According to r2SCAN, Mg5Mn2Sn2Te3 (I4/mmm) has an atomic volume of 24 Å³ per atom.

According to r²SCAN+rVV10, K2MnBr6 (I4/m) has an atomic volume of 29 Å³ per atom.